Relaxed structures from a DFT study of these cases:
- H2 adsorbed on amorphous WO3 with 4.1 OH per nm² (a model of tungsten's native oxide), carrying the product of O-H* + MoCl5 → O-MoCl4* + HCl
- the reaction MoCl4* + H2 → MoHCl3* + HCl on amorphous WO3 with 4.1 OH per nm² (a model of tungsten's native oxide), carrying the product of O-H* + MoCl5 → O-MoCl4* + HCl

They can include metastable forms and reference structures, such as a clean host or a free molecule. Learned potentials proposed many of the starting structures, and made any amorphous part.

A slab (Cl4H7MoO75W24, net moment 1 μB), relaxed in r2SCAN+rVV10 with the first 41 atoms held:
111
Lattice="13 0 0 -6.5 11.2583 0 0 0 30" pbc="T T F"
O 9.265 6.312 6
O 4.03 7.802 6.834
O 5.082 1.396 6.901
O 6.802 7.093 6.996
W 8.525 6.497 7.505
O 9.619 2.319 7.848
W 5.19 7.299 7.954
O -4.59 11.031 8.09
O 8.461 4.839 8.161
O -3.351 7.589 8.39
W 5.209 1.922 8.495
O -0.436 8.037 8.542
O 4.078 3.421 8.591
O 6.772 2.964 8.651
O 0 2.267 8.779
O 4.562 5.848 8.786
O 1.914 5.646 9.039
W 8.707 3.062 9.056
O 5.324 8.605 9.173
O 6.236 0.538 9.312
O -2.498 9.728 9.434
O 3.776 1.086 9.534
O 7.17 6.813 9.628
W -1.751 8.041 9.59
W 3.144 4.679 9.686
W -3.952 10.958 9.659
O -5.116 9.355 10.006
O -2.032 6.262 10.066
O 8.383 1.628 10.191
O 9.856 3.882 10.182
O 2.038 3.284 10.321
W 0.402 2.379 10.408
O 1.269 0.734 10.642
W 6.707 8.163 10.662
O -0.513 4.042 10.75
W 7.045 0.512 11.014
O 11.819 1.503 11.228
O 2.555 7.682 11.188
O 1.342 10.29 11.179
O 3.686 5.254 11.292
O -0.996 8.367 11.286
O 5.666 9.839 11.299
W -1.927 4.943 11.447
O 5.263 7.301 11.633
O 5.388 0.166 11.754
O -3.489 10.382 11.777
O 9.24 5.717 12.017
O 7.737 7.87 12.195
W 5.108 11.236 12.214
O -0.992 6.108 12.422
W 3.577 7.047 12.377
O 7.272 1.656 12.526
O 3.251 1.674 12.589
O 3.447 10.966 12.733
O 0.598 2.729 12.814
O 10.65 3.732 12.775
W 3.883 0.14 12.947
W -0.696 8.197 13.17
O -2.705 7.714 13.315
O 1.038 8.805 13.314
W 8.777 6.807 13.355
O 2.318 6.095 13.545
O 3.62 8.475 13.552
O 6.134 11.196 13.636
O -1.372 9.703 13.725
O 7.264 5.877 14.043
O 4.623 5.867 14.1
O 5.304 0.953 14.224
W 6.804 1.904 14.335
O 8.67 2.896 14.4
O 6.108 3.501 14.352
O 2.617 3.575 14.374
W 2.402 9.81 14.371
O 7.935 0.037 14.472
W 0.74 3.209 14.486
O -3.72 10.932 14.514
O 11.067 1.839 14.627
O 9.72 5.46 14.602
W 10.206 3.716 14.684
O -0.761 4.219 14.706
O -0.526 7.182 14.711
H -0.754 6.238 14.777
O 8.26 8.197 14.839
W 3.047 5.262 15.091
O 3.977 10.539 15.279
W 6.091 5.497 15.434
O 0.52 1.743 15.457
W 11.796 0.504 15.643
W -4.643 9.807 15.608
O 1.921 9.006 15.841
O 1.349 4.624 15.975
O 4.422 4.654 16.14
O 6.713 10.472 16.092
O 7.067 1.821 16.234
O 6.074 6.986 16.24
O 2.744 6.699 16.276
O 10.322 3.565 16.526
H 0.778 5.24 16.504
O 7.133 4.537 16.624
H 7.43 1.048 16.681
H 7.21 3.56 16.679
O -3.739 9.627 17.025
H 10.685 2.837 17.068
O 11.377 1.088 17.194
Cl 0.047 6.774 17.596
Mo 2.193 7.859 17.634
Cl 4.205 8.92 17.901
Cl 1.081 9.627 18.564
Cl 2.699 6.553 19.402
H 0.47 2.399 22.106
H 0.38 1.687 22.293

A slab (Cl3H6MoO75W24, net moment 1 μB), relaxed in r2SCAN+rVV10 with the first 41 atoms held:
109
Lattice="13 0 0 -6.5 11.2583 0 0 0 30" pbc="T T F"
O 9.265 6.312 6
O 4.03 7.802 6.834
O 5.082 1.396 6.901
O 6.802 7.093 6.996
W 8.525 6.497 7.505
O 9.619 2.319 7.848
W 5.19 7.299 7.954
O -4.59 11.031 8.09
O 8.461 4.839 8.161
O -3.351 7.589 8.39
W 5.209 1.922 8.495
O -0.436 8.037 8.542
O 4.078 3.421 8.591
O 6.772 2.964 8.651
O 0 2.267 8.779
O 4.562 5.848 8.786
O 1.914 5.646 9.039
W 8.707 3.062 9.056
O 5.324 8.605 9.173
O 6.236 0.538 9.312
O -2.498 9.728 9.434
O 3.776 1.086 9.534
O 7.17 6.813 9.628
W -1.751 8.041 9.59
W 3.144 4.679 9.686
W -3.952 10.958 9.659
O -5.116 9.355 10.006
O -2.032 6.262 10.066
O 8.383 1.628 10.191
O 9.856 3.882 10.182
O 2.038 3.284 10.321
W 0.402 2.379 10.408
O 1.269 0.734 10.642
W 6.707 8.163 10.662
O -0.513 4.042 10.75
W 7.045 0.512 11.014
O 11.819 1.503 11.228
O 2.555 7.682 11.188
O 1.342 10.29 11.179
O 3.686 5.254 11.292
O -0.996 8.367 11.286
O 5.667 9.856 11.289
W -1.927 4.942 11.445
O 5.265 7.316 11.637
O 5.395 0.158 11.76
O -3.484 10.393 11.781
O 9.238 5.715 12.021
O 7.747 7.883 12.192
W 5.115 11.238 12.218
O -0.994 6.108 12.424
W 3.566 7.033 12.38
O 7.255 1.693 12.502
O 3.258 1.687 12.582
O 3.451 10.951 12.747
O 0.594 2.717 12.807
O 10.653 3.728 12.769
W 3.885 0.155 12.95
W -0.704 8.194 13.174
O -2.702 7.709 13.323
O 1.034 8.813 13.322
W 8.767 6.81 13.353
O 2.304 6.088 13.505
O 3.608 8.478 13.557
O 6.142 11.175 13.636
O -1.374 9.699 13.735
O 7.256 5.905 14.046
O 4.614 5.894 14.09
O 5.309 0.967 14.218
W 6.806 1.934 14.316
O 6.109 3.526 14.344
W 2.415 9.841 14.324
O 7.946 0.059 14.392
O 8.68 2.901 14.377
O 2.585 3.581 14.407
W 0.751 3.199 14.478
O -3.721 10.949 14.516
O 11.061 1.815 14.618
O 9.718 5.46 14.608
W 10.214 3.726 14.677
O -0.769 4.211 14.701
H -0.728 6.215 14.723
O -0.519 7.167 14.719
O -4.732 8.212 14.839
W 3.023 5.333 15.121
O 3.973 10.515 15.307
W 6.054 5.531 15.434
O 0.521 1.727 15.453
W 11.802 0.505 15.642
W -4.64 9.818 15.608
O 1.854 9.088 15.843
O 1.316 4.636 15.986
O 4.419 4.678 16.14
O 6.709 10.461 16.099
O 7.105 1.816 16.204
O 2.711 6.727 16.193
O 6.041 7.028 16.231
H 0.731 5.263 16.449
O 10.32 3.55 16.522
H 7.572 1.083 16.626
O 7.123 4.577 16.614
H 7.216 3.603 16.66
H 10.68 2.809 17.047
O -3.731 9.636 17.025
O 11.397 1.098 17.194
Mo 2.203 8.16 17.56
Cl 0.201 7.043 17.719
Cl 2.573 10.344 18.222
Cl 3.926 7.325 18.723
H 1.6 8.357 19.09
